According to r²SCAN-D4//ωB97X-D3(BJ), the appearance of O⁺ from gaseous VOF under electron impact (co-products: VF + 2 e⁻) (remark: not checked against measurements) has a thermodynamic threshold (T = 0 K) of 20.14 eV.

According to B2GP-PLYP-D3(BJ)//ωB97X-D3(BJ), the gas-phase dissociative electron attachment e⁻ + AlCl(OSiMe3) → AlCl + OSiMe3⁻ (remark: not checked against measurements) has a thermodynamic threshold (T = 0 K) of 0.84 eV.

At the B2GP-PLYP-D3(BJ)//ωB97X-D3(BJ) level, the gas-phase ion-pair formation e⁻ + AuMe → Au⁻ + CH3⁺ + e⁻ (remark: not checked against measurements) shows a thermodynamic threshold (T = 0 K) of 10.27 eV.

According to PBE0-D3(BJ)//ωB97X-D3(BJ), the electron-induced gas-phase heterolytic cleavage of GeCl3(O2CH) to GeCl3⁻ and O2CH⁺ with rearrangement of the cation (remark: not checked against measurements) has a thermodynamic threshold (T = 0 K) of 7.49 eV.

At the CCSD(T)//ωB97X-D3(BJ) level, the gas-phase ion-pair formation e⁻ + GeHMe2Cl → GeHMeCl⁺ + CH3⁻ + e⁻ (remark: not checked against measurements) shows a thermodynamic threshold (T = 0 K) of 10.81 eV.

At the PBE0-D3(BJ)//ωB97X-D3(BJ) level, gas-phase negative ion formation via e⁻ + SnF2(OH)2 → SnF(OH)2 + F⁻ (remark: not checked against measurements) shows a thermodynamic threshold (T = 0 K) of 1.32 eV.

According to B2GP-PLYP-D3(BJ)//ωB97X-D3(BJ), the gas-phase dissociative electron attachment e⁻ + GeF(OH) → GeF⁻ + OH (remark: not checked against measurements) has a thermodynamic threshold (T = 0 K) of 3.70 eV.

According to r²SCAN-D4//ωB97X-D3(BJ), the gas-phase ion-pair process e⁻ + In(CF3)3 → In(CF3)2⁺ + CF3⁻ + e⁻ (remark: not checked against measurements) has a thermodynamic threshold (T = 0 K) of 8.23 eV.

At the r²SCAN-D4//ωB97X-D3(BJ) level, the gas-phase dissociative ionization e⁻ + InMe(O2CH) → In(O2CH) + CH3⁺ + 2 e⁻ (remark: not checked against measurements) shows a thermodynamic threshold (T = 0 K) of 10.87 eV.

According to r²SCAN-D4//ωB97X-D3(BJ), the gas-phase dissociative electron attachment e⁻ + MoCp(NH2) → MoCp + NH2⁻ (remark: not checked against measurements) has a thermodynamic threshold (T = 0 K) of 3.55 eV.

At the CCSD(T)//ωB97X-D3(BJ) level, the gas-phase ion-pair formation e⁻ + InH3(py) → InH2(py)⁺ + H⁻ + e⁻ (py: pyridine) (remark: not checked against measurements) shows a thermodynamic threshold (T = 0 K) of 7.63 eV.

According to r²SCAN-D4//ωB97X-D3(BJ), the gas-phase dissociative electron attachment e⁻ + SnMe3(iPr) → SnMe2(iPr) + CH3⁻ (remark: not checked against measurements) has a thermodynamic threshold (T = 0 K) of 2.80 eV.

According to r²SCAN-D4//ωB97X-D3(BJ), the gas-phase dissociative ionization e⁻ + Ta(NtBu)(NEtMe) → Ta(NtBu)⁺ + NEtMe + 2 e⁻ (remark: not checked against measurements; a ground state's spin is unsure) has a thermodynamic threshold (T = 0 K) of 10.38 eV.

According to PBE0-D3(BJ)//ωB97X-D3(BJ), the gas-phase ion-pair formation e⁻ + PH2(vinyl) → PH2⁻ + C2H3⁺ + e⁻ (remark: not checked against measurements) has a thermodynamic threshold (T = 0 K) of 10.92 eV.

At the B2GP-PLYP-D3(BJ)//ωB97X-D3(BJ) level, the gas-phase electron-impact dissociative ionization PdH + e⁻ → Pd⁺ + H + 2e⁻ (remark: not checked against measurements; includes a large, rough spin-orbit shift) shows a thermodynamic threshold (T = 0 K) of 10.46 eV.

According to ωB97M-V//ωB97X-D3(BJ), neutral pyridine loss from gaseous SiCl2(py) upon electron attachment to give SiCl2⁻ (py: pyridine) (remark: not checked against measurements) has a thermodynamic threshold (T = 0 K) of -0.08 eV.

According to B2GP-PLYP-D3(BJ)//ωB97X-D3(BJ), the process e⁻ + InCl3(PH3) → InCl3⁻ + PH3 (DEA, gas phase) (remark: not checked against measurements) has a thermodynamic threshold (T = 0 K) of -1.64 eV.

At the ωB97M-V//ωB97X-D3(BJ) level, the gas-phase dissociative ionization e⁻ + Fe(chd)(CO)2 → Fe(CO)2⁺ + chd + 2 e⁻ (chd: 1,3-cyclohexadiene) (remark: not checked against measurements; a ground state's spin is unsure) shows a thermodynamic threshold (T = 0 K) of 8.02 eV.

According to PBE0-D3(BJ)//ωB97X-D3(BJ), the gas-phase dissociative electron attachment e⁻ + PMe → P⁻ + CH3 (remark: not checked against measurements) has a thermodynamic threshold (T = 0 K) of 2.05 eV.

At the PBE0-D3(BJ)//ωB97X-D3(BJ) level, the gas-phase dissociative ionization e⁻ + PtMe3(OH) → PtMe3⁺ + OH + 2 e⁻ (remark: not checked against measurements) shows a thermodynamic threshold (T = 0 K) of 9.49 eV.

According to ωB97M-V//ωB97X-D3(BJ), the gas-phase dissociative ionization e⁻ + IrCp(CO)(SMe2) → Ir(CO)(SMe2)⁺ + Cp + 2 e⁻ (remark: not checked against measurements; a ground state's spin is unsure) has a thermodynamic threshold (T = 0 K) of 10.96 eV.

At the PBE0-D3(BJ)//ωB97X-D3(BJ) level, the electron-induced dipolar dissociation of gaseous PO2H into PO2⁻ and H⁺ (remark: not checked against measurements) shows a thermodynamic threshold (T = 0 K) of 13.71 eV.

According to ωB97M-V//ωB97X-D3(BJ), the gas-phase electron-impact dissociative ionization e + MoCl(CO)5 → Mo(CO)5⁺ + Cl + 2e (remark: not checked against measurements) has a thermodynamic threshold (T = 0 K) of 10.68 eV.

At the ωB97M-V//ωB97X-D3(BJ) level, the gas-phase ion-pair formation e⁻ + As2 → As⁺ + As⁻ + e⁻ (parent molecule: diarsenic) (remark: not checked against measurements; an atom's spin-orbit lowering may be too small) shows a thermodynamic threshold (T = 0 K) of 12.44 eV.

According to ωB97M-V//ωB97X-D3(BJ), the gas-phase dissociative electron attachment e⁻ + TeHMe → TeH⁻ + CH3 (remark: not checked against measurements) has a thermodynamic threshold (T = 0 K) of 0.21 eV.

According to PBE0-D3(BJ)//ωB97X-D3(BJ), the gas-phase ion-pair formation e⁻ + TaCl3(OiPr) → TaCl3⁻ + OiPr⁺ (rearranged) + e⁻ (remark: not checked against measurements; a ground state's spin is unsure) has a thermodynamic threshold (T = 0 K) of 8.81 eV.

At the r²SCAN-D4//ωB97X-D3(BJ) level, the gas-phase dissociative ionization e⁻ + GeMe(OMe)3 → Ge(OMe)3⁺ + CH3 + 2 e⁻ (remark: not checked against measurements) shows a thermodynamic threshold (T = 0 K) of 10.29 eV.

According to r²SCAN-D4//ωB97X-D3(BJ), the gas-phase dissociative electron attachment e⁻ + Mo(allyl)(CO) → Mo(CO)⁻ + allyl (remark: not checked against measurements; a ground state's spin is unsure) has a thermodynamic threshold (T = 0 K) of 2.03 eV.

According to ωB97M-V//ωB97X-D3(BJ), Cd–Br bond cleavage on electron attachment to gas-phase CdBr giving Br⁻ and neutral Cd (remark: not checked against measurements) has a thermodynamic threshold (T = 0 K) of -1.74 eV.

At the ωB97M-V//ωB97X-D3(BJ) level, the gas-phase dissociative ionization e⁻ + TiCpH3 → TiCpH2⁺ (rearranged) + H + 2 e⁻ (remark: not checked against measurements; unsure, as CCSD(T) disagrees) shows a thermodynamic threshold (T = 0 K) of 8.64 eV.

At the r²SCAN-D4//ωB97X-D3(BJ) level, the gas-phase ion-pair formation e⁻ + P(O)H2 → PH2⁺ + O⁻ + e⁻ (remark: not checked against measurements) shows a thermodynamic threshold (T = 0 K) of 13.43 eV.

At the ωB97M-V//ωB97X-D3(BJ) level, the gas-phase dissociative ionization e⁻ + [AlH3]2 → AlH3⁺ + AlH3 + 2 e⁻ (remark: not checked against measurements) shows a thermodynamic threshold (T = 0 K) of 11.76 eV.